DFT results

r2SCAN meta-GGA predicts that Mn$_{5}$Si$_{3}$C [No. 193] has a magnetic moment of 1.3 μB/atom.